Simulation summary

Crystal & Space group & Case & Theory & Remark & Result \\
\hline
InGaZnO4 & P2/m & N in an interstitial position (N_{i}), Ga and Zn ordered in rows, charge 0, C1 but nearly Cs symmetry, local vibrational mode: the 2nd highest of 2, an asymmetric Ga-N-In stretch & DFT (r2SCAN) & - & kinetic energy distribution (KED) fraction for the N atom in the defect 0.85; fractional contribution to the mode kinetic energy from a Ga neighbour 1.91 Å away from the N of the defect 0.06 \\
near-interface V_O at the cation-terminated In0.5Ga0.5As(001)/Al2O3 interface & - & 0.1 Å into the In0.5Ga0.5As from interface 1, the upper cation-terminated (001) face of In0.5Ga0.5As against Al2O3, total charge 0, reaction: the O vacancy + H2 → 2 H on its cations & RPBE & one path at one site in one model; an end point may not be fully relaxed; the path dips below its end; not checked against measurements & back-reaction barrier, Eb,rev 0.68 eV; energy difference between final and initial states, E_f − Ei 1.35 eV \\
amorphous HfO2 film surface with an areal OH density of 6.7/nm² & - & benzenethiol adsorbed, surface cell area 1.19 nm², p = 10 Pa & transition-state theory on HSE06-D3(BJ)//r2SCAN+rVV10 & not checked against measurements; one patch of a glass that a learned potential made & log10 of the equilibrium fractional coverage by the intact molecule at 250 °C, ignoring reactions -2.2 \\
initially bare AlN(10-10), after adsorbing 9.7 HCl per nm² & - & 0.93 nm² cell & r2SCAN+rVV10 & a rebuilt layer, which a real surface needn't reach & broken back-bond count per simulation cell 3 \\
freestanding (011)-oriented Hf0.5Zr0.5O2 thin film 12 cation layers thick, cut from the ferroelectric orthorhombic Pca2_1 phase & - & polarization along the c axis, alternating Hf/Zr layers, per 37 Å² surface cell: 3 adsorbed H2O per side, 1 H⁺ moved from the positive to the negative side & r2SCAN+rVV10 & not checked against measurements & normalised mid-film polar displacement δ/δ_bulk along the bulk displacement direction 104 %; in-plane polar displacement of cations relative to anions at the film centre (magnitude) 0.204 Å; polar displacement Δz (cation minus anion) in the central layers of the slab, toward the positive surface 0.219 Å \\
CuAu-I ordered In0.5Ga0.5As & - & Ir-for-Ga substitution (Ir_{Ga}), net magnetization 1 μB (q = +1), 2 μB (q = 0) & DFT (r2SCAN) & the spin is unsure; one charge would lose its carrier to a band; this method missed its lab check & E(+/0) - E_VBM 0.32 eV; donor ionization energy (+/0) -0.02 eV \\
an isolated pair of neutral As and Au atoms & - & lowest electronic state found, relative to the separate atoms & scalar-relativistic MP2 & not checked against measurements & E_int at R = 1.1 Å 133.2 eV; E_int at R = 1.2 Å 82.56 eV; E_int at R = 1.3 Å 51.01 eV; E_int at R = 1.4 Å 31.13 eV; E_int at R = 1.5 Å 18.48 eV; E_int at R = 1.6 Å 10.39 eV \\
gaseous ZnCl2(PH3) & - & name: dichloro(phosphine)zinc & r2SCAN-D4//ωB97X-D3(BJ) & not checked against measurements; DFT may falsely share the charge between the ion's pieces & first adiabatic ionization energy (cation fragmented but still loosely held together) 9.41 eV \\
H-terminated Si0.5Ge0.5(100)-(2×1) (one H per dimer atom) & - & Ga atom (in C2H6Ga; bonded to 2 C, and to Ge of the surface) of reacted GaMe3 (split into C2H6Ga (on Ge) and CH3 (on Si)), surface concentration Γ = 0.82 nm⁻² & HSE06 ΔSCF on r2SCAN+rVV10 geometries & its lab check passed, but had no case like this; one random arrangement of the alloy; its calibration, in a metal, may not carry over; other products may be lower & Ga 2p3/2 XPS binding energy referred to the vacuum level of the surface before adsorption and calibrated to a single measured peak 1122.03 eV \\
added Ir atom in a-Ti47N33O20 & - & geometry-optimized from the largest cavities, site average & RPBE on r2SCAN geometries & the same calculation in r2SCAN missed its lab check; a learned potential made the glass; other atoms move most in some hops; single hops understate the barrier to diffusion & smallest single-jump activation barrier 1.65 eV; dissolution energy at the saddle point of the lowest-barrier hop, relative to bulk Ir 3.22 eV \\
wurtzite AlN with 16.7% Mg and 8.33% Ta on the cation sublattice & - & (0001) film with εxx = εyy = -1% in the film plane, one Al36Mg8Ta4N48 SQS supercell, all dipoles reversed together via the layered hexagonal structure & HSE06 on r2SCAN+rVV10 geometries & not checked against measurements & ferroelectric switching barrier 393.3 meV per formula unit \\
aqueous oxidation of the Si-Si bond of SiH-Si at a corner of a ten-atom cage cut from silicon and capped with H, as on a (111) face (a cluster model of silicon) by HO2⁻ & - & stepwise oxidative pathway, 1 M etchant, 3 added explicit waters & ωB97M-V/C-PCM//B3LYP-D4 & this method missed its lab check & free energy of the pre-reaction complex with respect to the isolated reactants at 25 °C 25.4 kJ mol⁻¹; Gibbs free energy change at 25 °C from the separated reactants to transition state 1 (Si-O bond-forming step) 32.8 kJ mol⁻¹; intermediate Gibbs free energy w.r.t. reactants at infinite separation (unbroken bond, 25 °C) 6.5 kJ mol⁻¹; Gibbs free energy change from the free reactants to the second transition state (Si–O bond forms as the Si–Si and O–O bonds break) at 25 °C 40.8 kJ mol⁻¹; ΔG of the product complex vs. separated reactants (25 °C) -463.8 kJ mol⁻¹ \\
gas-phase reaction Ta(OEt)5 + SiH4 → TaH(OEt)4 + SiH3(OEt) & - & - & ωB97M(2)//PBE0-D3(BJ) & not checked against measurements & ΔH(298 K) of reaction 51.2 kJ mol⁻¹ \\
hydroxylated monoclinic ZrO2(-111), with 4.5 bridging OH per nm², carrying the product of MoCl5 → MoCl4* + Cl* & - & reaction MoCl4* + H2 → MoHCl3* + HCl, 1.33 nm² cell & r2SCAN+rVV10 & not checked against measurements; the precursor's own reaction is doubtful; the reference surface relaxed to a lower form & energy of the adsorbed products relative to the separated reactants 1.31 eV; energy of the separated products relative to the separated reactants 1.67 eV; desorption energy E_des of the gas-phase product 0.36 eV \\
reaction MoO(OH)Cl2* + H* → MoOCl2* + H2O* on Si-terminated Mo3Si(110) & - & - & harmonic transition-state theory on optB88-vdW//rev-vdW-DF2 & the same calculation in rev-vdW-DF2 missed its lab check on barriers; a lower path, on which other bonds change too, may exist; only an estimate, as no saddle converged & 200 °C forward rate constant per site at unit coverages, log10(k/s⁻¹) -3.3; 300 °C forward rate constant per site at unit coverages, log10(k/s⁻¹) -0.3; 400 °C forward rate constant per site at unit coverages, log10(k/s⁻¹) 1.8; log10 of the backward rate constant in site⁻¹ s⁻¹ at 300 °C and unit coverages 1.6 \\
H3O⁺-assisted cleavage of the Si–N bond of Si(OH)3-NHSiH3 (a Si3N4 model cluster) by H3PO4 in water & - & reactants plus 3 explicit H2O, preformed etchant complex conc. 1 M, associative mechanism & r2SCAN-D4/SMD//B3LYP-D4 & this method missed its lab check; ωB97M-V's Si-N barriers are far below those from measured etch rates & Gibbs energy of activation at 25 °C taken as the largest increase from the reactants or any preceding minimum 26.5 kJ mol⁻¹; log10 k (Eyring, per bond, k in s⁻¹, 25 °C, 1 M preassociated etchant) 8.1 \\
Mo(C2H5)Cl3* + H* → MoCl3* + C2H6* on Mo(110) & - & - & harmonic transition-state theory on rev-vdW-DF2 & this method missed its lab check on barriers; a bond is so stretched that an adsorbate may be little more than its pieces; further bonds break past the saddle & 200 °C forward rate constant per site at unit coverages, log10(k/s⁻¹) 2.9; 300 °C forward rate constant per site at unit coverages, log10(k/s⁻¹) 4.8; 400 °C forward rate constant per site at unit coverages, log10(k/s⁻¹) 6.2 \\
Cu cluster with 5 atoms on Cu(111) & - & minimum-energy configuration found, non-reacted with the surface & DFT (PBEsol) & the same calculation in r2SCAN+rVV10 missed its lab check & average adatom–adatom binding energy per atom of the cluster, isolated-adatom reference (positive = attractive) 0.39 eV; adatom detachment energy (one atom, final state an isolated adatom) 0.65 eV; formation energy per atom with respect to bulk metal 0.57 eV; mean adsorption energy per atom relative to free atoms (positive = exothermic) 3.51 eV; energy required to break up into separate 3- and 2-atom clusters on the surface 0.99 eV \\
methylated amorphous SiO2 (a model of SiOCH), with 2.8 Si-CH3 and 1.4 OH per nm² & - & reaction CF3COOH → O2CCF3* + H* (opening one of the surface's Si-O bonds), 1.45 nm² cell, gas at 10 Pa & transition-state theory on optB88-vdW//r2SCAN+rVV10 & r2SCAN+rVV10 missed its lab check on sticking probabilities; one patch of a glass that a learned potential made; the slab may have a lower form; with estimated vibrations & log10 of the first-order rate constant for reaction of the adsorbed species, in s⁻¹, at 250 °C -2.8 \\
amorphous Al2O3 film surface with an areal OH density of 7.2/nm² & - & reaction SiCl4 → SiCl3* + Cl*, surface cell area 1.11 nm², p = 10 Pa & transition-state theory on r2SCAN+rVV10 & this method missed its lab check on sticking probabilities; a higher saddle may lie on the way; includes a surface proton's move; one patch of a glass that a learned potential made; other bonds change too; the slab has a lower form; with estimated vibrations & log10 of the frequency factor for reaction of the adsorbed molecule in s⁻¹ at 250 °C 12.5; log10 of the first-order rate constant for reaction of the adsorbed species, in s⁻¹, at 250 °C 10.9 \\
fluorinated wz-ZnO(10-10), 11.9 F nm⁻² & - & reaction Zn(CH3)2* → Zn vacancy + Zn(CH3)2(g) at a top Zn atom (originally bonded to 4 F and 1 O), 1.34 nm^2 surface supercell & HSE06-D3(BJ)//r2SCAN+rVV10 & not checked against measurements; a state may be metastable; the surface is metastable, as it has a lower form & energy change on desorption of the etch product 1.12 eV \\
YMgAl & P-62m & after r2SCAN structural relaxation & hybrid DFT (HSE06) & - & G/A (ballistic) across (0001) 0.145 ×10¹⁵ S/m²; G/A (ballistic) across (10-10) 0.0761 ×10¹⁵ S/m²; G/A (ballistic) across (11-20) 0.0730 ×10¹⁵ S/m²; G/A (ballistic) across (10-11) 0.128 ×10¹⁵ S/m² \\
aqueous cleavage of the Sn-O bond of Sn(OH)3-OSn(OH)2CH3 (a cluster model of a tin-oxo resist) by F⁻ & - & microsolvated by 3 extra waters, 1 mol/L etchant, metal binds the entering ligand first & LC-ωPBE-D3(BJ)/SMD//B3LYP-D4 & this method missed its lab check; the metal has fewer neighbors than in many solids, so may react far more easily than its film; the metal may hold too few waters; ωB97M-V's barriers on metals are below measured ones; forms with a further bridge, which can be much lower, were left out & Gibbs energy of activation at 25 °C taken as the largest increase from the reactants or any preceding minimum 49.5 kJ mol⁻¹; per-bond log10 TST rate (rate in s⁻¹) for 1 M etchant at T = 25 °C 4.1 \\
polar o-Hf0.5Zr0.5O2 co-doped on the cation sublattice with La (6.25%) and P (6.25%) & - & fully relaxed, single Hf14Zr14La2P2O64 SQS & hybrid DFT (HSE06) & not checked against measurements; the polar phase is strongly distorted; a more distorted form of the stress-free polar phase is lower; uncertain, as one strain is very soft & B_VRH 153 GPa; polycrystalline shear modulus in the Hill approximation 43 GPa \\